Computed values

Within HSE06 without spin-orbit coupling, averaged at 300 K, over all directions, BiSe2 (C2/m, monoclinic) (carriers: holes) is found to have an average effective mass of holes in HSE06 neglecting spin–orbit interaction of 0.29 m_0.